Calculated properties

* Zr2N2O (No. 1): PBE (remark: doubtful) hole mass (harmonic mean over directions) 0.957 m_e
* LiInS2 (Pmmm): PBE+D3(BJ) (remark: doubtful: the gap is so narrow that the bands may be inverted) hole mass (harmonic mean over directions) 0.523 m_e